H transfer from adsorbed SiHBr2 to the Mo/Si-terminated tetragonal MoSi2(110) surface to give SiBr2* and H* by r²SCAN+rVV10//rev-vdW-DF2 (remark: the same calculation in rev-vdW-DF2 missed its lab check) => E_a from the adsorbed reactant 0.76 eV
a-In-Zn-O (cation ratio In:Zn = 5:1), O atom (neighbours Zn at 1.92 Å (which has 4 O), In at 2.08 Å (5 O), In at 2.26 Å (6 O); 2.75 Å from the defect) at an O vacancy with one H 2.6 Å away (charge 0; as H on metal; the missing O was bonded to 3 In; the metals nearest to the vacant site are In at 2.0 Å, In at 2.1 Å, In at 2.3 Å, Zn at 3.3 Å and Zn at 3.3 Å) by r²SCAN (remark: not checked against measurements; a learned potential made the glass; it may ionize in a larger cell; this form is never the stable one in HSE06) => one-third of the trace of the ¹⁷O hyperfine tensor -46.3 MHz, ¹⁷O hyperfine coupling A_xx (smallest-magnitude principal value) -35.6 MHz, ¹⁷O hyperfine principal value (intermediate in magnitude) -36.1 MHz, ¹⁷O hyperfine principal value (largest in magnitude) -67.2 MHz
otherwise clean GaAs(001)-β2(2×4), reaction PH3(g) + CH3* → PH2* + CH4(g) (exchange with a surface group; the molecule's H atom bonds to the surface group's C atom, and the rest of the molecule stays on the surface) at a surface Ga atom at the trench's edge, a neighbouring As bears H, 2.55 nm² cell by transition-state theory on HSE06-D3(BJ)//r²SCAN+rVV10 (remark: not checked against measurements) => lg(r/s⁻¹) per free surface site, gas → TS, 1 Torr, 400 °C -1.5, lg(r/s⁻¹) per free surface site, gas → TS, 1 Torr, 550 °C -0.8, lg(r/s⁻¹) per free surface site, gas → TS, 1 Torr, 700 °C -0.3, log10 k_ads→TS (k in s⁻¹) at 400 °C 2.4, log10 k_ads→TS (k in s⁻¹) at 550 °C 4.2, log10 k_ads→TS (k in s⁻¹) at 700 °C 5.4
gas-phase abstraction Ti(N(CH3)2)2Cl2 + NH2 → Ti(CH3NCH2)(N(CH3)2)Cl2 + NH3 by PBE0-D3(BJ)//ωB97X-D3(BJ) (remark: the same calculation in ωB97M-V missed its lab check on transition metals' reaction enthalpies) => ΔH_rxn at 298 K -110.5 kJ/mol
diamond (C), Ni at a substitutional site (Ni_C), charge 0, spin 1, about C3v symmetry, nucleus: C with 4 C at 1.53 to 1.55 Å, 3.85 Å from the atom with the most spin, mean of 3 alike by r²SCAN on HSE06 geometries => Voronoi spin population of the atom 0.018 electrons
Pd at the coincidence-site interface joining Cu(001) to TiN(001), A = 0.83 nm² per solute, coincidence lattice of 13:9 surface meshes, azimuthal rotation 33.7°, TiN strained by 1.5% and 1.5% by r²SCAN (remark: not checked against measurements; an idealized interface, with no sites tried inside the TiN) => minimum segregation energy over all sites, relative to a substitutional site in bulk Cu (negative if bound) -0.39 eV
germanium (100) surface, initially bare with p(2×2) buckled dimers, with 9.4 × 10¹⁴ S atoms/cm² adsorbed, cell area 1.28 nm² by HSE06//r²SCAN+rVV10 (remark: a rebuilt layer, which a real surface needn't reach; r2SCAN+rVV10 missed its lab check on level shifts) => VBM of the upper half of the slab vs. vacuum -6.35 eV, E_CBM − E_vac for the slab's top half -5.05 eV
substitutional Ga on an Hf site near the amorphous HfO2/amorphous InGa3Zn2O8 interface, 1.9 Å from interface 1 in a-HfO2, coordinated by 6 O by HSE06 (remark: one site in one model; involves a charge at which the stack's own anions bond to each other; not converged with the cell's size; this method missed its lab check; includes rebonding) => 1D configuration coordinate offset ΔQ, charge states +1/-1 19.6 amu^½ Å
wurtzite AlN (P6_3mc, No. 186), Hf atom occupying an Al lattice site complexed with a Hf atom occupying an Al lattice site (Hf_Al–Hf_Al), charge 0, spin 1, about Cs symmetry, nucleus: N with 3 Al at 1.84 to 1.88 Å and 1 Hf at 2.05 Å, 2.05 Å from the atom with the most spin, mean of 2 alike by DD-PBE0 on HSE06 geometries (remark: the ground state is unsure) => a_iso(¹⁴N) 4.58 MHz, ¹⁴N anisotropic hyperfine constant b (A∥ = a + 2b) 0.98 MHz, ¹⁴N nuclear quadrupole coupling constant -1.08 MHz, Voronoi spin population of the atom 0.065 electrons
4H-SiC, Ir atom occupying a Si lattice site (Ir_Si), 4H polytype, charge -2, spin 3/2, on the hexagonal site of Si, about C3v symmetry, nucleus: Si with 4 C at 1.83 to 1.90 Å, 3.07 Å from the atom with the most spin, mean of 6 alike by HSE06 (remark: the isotropic part lacks core polarization) => smallest-magnitude principal value of the ²⁹Si hyperfine tensor -4.75 MHz, median-magnitude eigenvalue of A(²⁹Si) -5.12 MHz, ²⁹Si principal hyperfine coupling constant of largest magnitude -5.57 MHz
adsorbate-free Al (111) facet, C atom (bonded to 3 H and N; one of 6 alike) of intact adsorbed HfCp(NMe2)3, θ = 0.91 nm⁻² by r²SCAN on r²SCAN+rVV10 geometries (remark: the hole is probably overscreened in this small cell; a charge-transfer final state, so the main line may lie higher) => Bader charge of C with the core hole (hole charge included) -0.83 e, ΔN_Bader of the adsorbate (core-hole state minus ground state, overestimates charge transfer) 0.78
hexagonal GeO2, Hf atom occupying a Ge lattice site complexed with a P atom occupying a Ge lattice site (Hf_Ge–P_Ge), charge 0, spin 1/2, about C1 symmetry, nucleus: O with 2 Ge at 1.73 to 1.79 Å, 1.79 Å from the atom with the most spin, the lower in isotropic coupling's size of 2 such by HSE06 (remark: this charge is never the stable one) => ¹⁷O A-tensor eigenvalue of smallest magnitude -27.2 MHz, intermediate-magnitude principal value of the ¹⁷O hyperfine tensor -28.4 MHz, ¹⁷O principal hyperfine coupling constant (largest in magnitude) -88.5 MHz, core correction A_1c to the ¹⁷O Fermi-contact hyperfine coupling 16.4 MHz
zinc-blende InP (F-43m, No. 216), Mn atom occupying an In lattice site (Mn_In), charge -1, spin 5/2, about Td symmetry, nucleus: In with 4 P at 2.54 to 2.57 Å, 4.14 Å from the atom with the most spin, mean of 12 alike by PBEsol on HSE06 geometries => Voronoi spin population of the atom 0.016 electrons
amorphous In-Ga-Zn-O (In:Ga:Zn = 1:2:1), O atom (neighbours Ga at 1.88 Å (which has 4 O), Zn at 1.98 Å (4 O), Zn at 2.04 Å (4 O), In at 2.48 Å (6 O)), pristine structure from quench run 6, 1 eV line broadening, absolute energy scale set by the measured peak of ZnO by r²SCAN with a full core hole (remark: such values missed their lab check; a learned potential made the glass) => O K-edge onset energy (σ = 0.25 Mb) 532.33 eV, centroid energy of the O K-edge absorption spectrum between 528 and 548 eV 538.25 eV, O K-edge XAS peak position (only peak) 534.7 eV
Si3H8(ads) → SiH3SiH2(ads) + SiH3(ads) on CoSi2(111) (Si termination, Cl precoverage 9.0 nm⁻²), A = 1.12 nm² by optB88-vdW//rev-vdW-DF2 (remark: the same calculation in rev-vdW-DF2 missed its lab check on clean surfaces' barriers; the surface itself rearranges; may include a further rebuilding of the surface; only an estimate, as no saddle converged) => E_a from the adsorbed reactant 2.70 eV, transition-state energy referenced to the vapour-phase reactant 2.18 eV
trigonal Pd2Al3 (P-3m1, No. 164), free-standing 1.03 nm thick (0001) film, 10 atomic planes, both surfaces ending in Al 1.02 Å above the adjacent Pd plane as cut, current in the [11-20] direction at 300 K, from atomic-sphere projections by r²SCAN => proportion of the total ballistic conductance G_bal in atomic plane 1 from the top (a plane of aluminum) 4.0 %, proportion of the total ballistic conductance G_bal in atomic plane 2 from the top (a plane of palladium) 18.6 %, proportion of the total ballistic conductance G_bal in atomic plane 3 from the top (a plane of aluminum) 4.1 %, proportion of the total ballistic conductance G_bal in atomic plane 4 from the top (a plane of palladium) 19.9 %, proportion of the total ballistic conductance G_bal in atomic plane 5 from the top (a plane of aluminum) 3.5 %
bare Cu(100), N atom (in H3N2; bonded to H and N, and to 2 Cu of the surface) of the adsorbed product of the step N2H4 → NHNH2* + H* (N2H4 dissociates at a bond to H), coverage 0.99 per nm² by r²SCAN on r²SCAN+rVV10 geometries (remark: the product may have lower forms) => ground-state partial charge on N from Bader analysis -0.84 e, Bader charge of N with the core hole (hole charge included) -0.86 e, ΔN_Bader of the adsorbate (core-hole state minus ground state, overestimates charge transfer) 0.56
MgO (Fm-3m), interstitial O, charge +1, C2h symmetry by HSE06 at r²SCAN's lattice => O-O bond distance at the defect site 1.306 Å
sapphire (Al2O3), Cl atom occupying an O lattice site complexed with a Cl atom occupying an O lattice site (Cl_O–Cl_O), charge +1, spin 1/2, about C1 symmetry, nucleus: Al with 3 O at 1.78 to 1.80 Å, part of the defect and with the most spin by PBEsol on HSE06 geometries (remark: this charge is never the stable one) => ²⁷Al nuclear quadrupole coupling constant (NQCC) 7.82 MHz, Voronoi spin population of the atom 0.341 electrons
gaseous Rh(acac)(chd), name: (acetylacetonato)(1,3-cyclohexadiene)rhodium by binary-encounter-Bethe (BEB) theory on G0W0 levels//ωB97X-D3(BJ) (remark: not checked against measurements) => total EI cross section (8 eV) 0.0923 Å², total EI cross section (10 eV) 1.56 Å², total EI cross section (12 eV) 3.50 Å², total EI cross section (15 eV) 7.69 Å², total EI cross section (20 eV) 16.0 Å², total EI cross section (30 eV) 27.9 Å²
monoclinic ZrO2(001) bearing 7.5 bridging OH per nm² (hydroxylated), reaction O-Ta(NMe2)4* + H2O → O-Ta(NMe2)3(OH)* + HNMe2 (co-reactant's ligand exchange; following O-H* + Ta(NMe2)5 → O-Ta(NMe2)4* + HNMe2; the grafted Ta is bonded to two O of the surface), simulation cell of area 1.07 nm² by r²SCAN+rVV10 (remark: the saddle covers only a later part of the step) => saddle-point distance R(Ta···O) of the bond formed in the reaction 2.17 Å, saddle-point distance R(H···O) of the bond formed in the reaction 1.26 Å, saddle-point distance R(H···N) of the bond formed in the reaction 1.02 Å, interatomic O-H distance at the TS for the shorter of two bonds that break 1.17 Å, transition-state O-H bond length, longer of the two bonds broken 2.38 Å, TS bond length of the scissile Zr-N bond 3.79 Å
amorphous In-Ga-Zn-O (In:Ga:Zn = 5:1:6), O atom (bonded to 1 In and 3 Zn; 3.67 Å from the defect) (the higher in coupling of 2 such) at interstitial H (charge +1; as a hydroxyl; nearest metals Zn at 2.2 Å, In at 2.5 Å, Zn at 2.5 Å, In at 2.5 Å and In at 2.6 Å) by LAK on r²SCAN geometries (remark: such values missed their lab check; a learned potential made the glass) => C_Q(¹⁷O) 1.64 MHz
H2 adsorbed on Al-terminated Al3Ti(110) precovered with 3.6 N(CH3)2 per nm², 1.4 nm² cell by rev-vdW-DF2 => net QTAIM charge on the adsorbate -0.01 e, ΔWF on adsorption 0.00 eV, highest-frequency harmonic mode of the adsorbate 4244 1/cm
a 5-atom Nb cluster on Si(111), with one CH3 on each top Si atom, lowest form found, unreacted with the surface by rev-vdW-DF2 (remark: the same calculation in r2SCAN+rVV10 missed its lab check; may include a change of the surface itself; rests on an intact structure that is metastable against reacting with the surface; the program warned about an electronic state; a cluster changed between flat and heaped in this method; the flat form isn't level) => average binding energy per atom of the supported cluster, free-atom reference (positive = bound) 4.34 eV
HfSSe (S-Hf-Se from the top) on ZrS2 in the AbC CbA stacking, stacking written from the bottom layer up, anion sites capitalized, lattice mismatch fully accommodated by strain by rev-vdW-DF2 (remark: not checked against measurements; sensitive to the choice of valence shells) => total energy relative to the AbC AcB stacking 65.67 meV per unit cell, interlayer distance between facing atomic planes 3.539 Å
atomic H on Si-terminated IrSi(011) (b < a < c setting) with 5.7 F per nm² preadsorbed, A = 1.57 nm² by rev-vdW-DF2 (remark: this method missed its lab check on clean surfaces; the surface itself rearranges; an adsorbed state may be short-lived; the layer has a lower arrangement that the search missed) => formation energy with H2(g) as the reference state -0.69 eV, coverage-induced change in adsorption energy from the clean surface (positive if weaker) -0.32 eV
isolated In adatom at the B-type step (triangular microfacet) on Pt(111) by transition-state theory on RPBE with PBEsol's prefactor (remark: the same calculation in r2SCAN+rVV10 missed its lab check on barriers) => ledge-diffusion hop rate per path along the step bottom at 25 °C 1e+09 s⁻¹, ledge-diffusion hop rate per path along the step bottom at 100 °C 4.6e+09 s⁻¹, ledge-diffusion hop rate per path along the step bottom at 250 °C 2.4e+10 s⁻¹, ledge-diffusion hop rate per path along the step bottom at 400 °C 6.2e+10 s⁻¹
a-SiO2 at a surface coverage of 4.1 OH/nm², reaction O-H* + Si2Cl6 → O-SiCl3* + SiHCl3 (first ligand exchange; SiCl3 = trichlorosilyl), simulation cell of area 1.45 nm² by r²SCAN+rVV10 (remark: not checked against measurements; one patch of a glass that a learned potential made) => reactant adsorption energy (negative if bound) -0.72 eV, reaction energy from separated reactants to separated products -1.42 eV, ΔE from infinitely separated reactants to infinitely separated products for the best of the sites tested -1.56 eV, relative energy of the adsorbed product state before desorption (separated reactants = 0) -2.05 eV, desorption energy E_des of the gaseous product 0.63 eV
Al3Nb (I4/mmm), interstitial O next to a vacancy of Nb, D022 structure by RPBE (remark: not checked against measurements) => formation energy relative to the most stable O site in the extreme Al-rich limit, where a native defect has zero formation energy 0.00 eV, formation energy relative to the most stable O site in the extreme Nb-rich limit, where a native defect has zero formation energy 1.01 eV, formation energy above that of the most favorable O site, for chemical potentials at the middle of their allowed range 0.00 eV
ordered Hf0.5Zr0.5O2 (Pc, No. 7), Al atom occupying a Hf lattice site complexed with a N atom occupying an O lattice site (Al_Hf–N_O), polar orthorhombic phase, Hf and Zr in alternate (001) planes, charge +1, at a 3-fold site of O, C1 symmetry, local vibrational mode: the only one, mainly a stretch of O-N by r²SCAN => mode kinetic energy fraction on O at 1.42 Å from the defect's N 0.50, kinetic energy distribution (KED) fraction for the N atom in the defect 0.48
hexagonal La2O3 (P-3m1), Ti on La's site, charge 0, spin 1/2, about Cs symmetry, nucleus: Ti with 4 O at 1.91 to 2.03 Å, part of the defect and with the most spin by PBEsol on HSE06 geometries (remark: transition-metal guests' couplings missed their lab check; the orbital term is left out, and may be large) => axial component of the ⁴⁷Ti hyperfine tensor, (A∥ − a_iso)/2 13.2 MHz
aqueous reaction GeF3-OSi(OH)3 + H3PO4 (Ge–O cleavage, Ge silicate cluster model), 3 additional explicit H₂O, etchant at 1 mol L⁻¹, associative reaction path by PBE0-D3(BJ)/SMD//B3LYP-D4 (remark: this method missed its lab check) => Gibbs free energy of association of the separated reactants into the reactant complex at 25 °C 11.1 kJ/mol, ΔG(INT1, adduct) at 25 °C relative to separated reactants 6.0 kJ/mol, Gibbs free energy of the second transition state (H transfer) relative to the separated reactants at 25 °C 10.0 kJ/mol, G_rel of intermediate 2 (adduct, 25 °C, reference: reactants at infinite separation) -38.8 kJ/mol, TS3 free energy referenced to the free reactants (Ge-O bond making, 25 °C) -13.9 kJ/mol, Gibbs energy ΔG at 25 °C of the third intermediate (an adduct) referenced to infinitely separated reactants -50.2 kJ/mol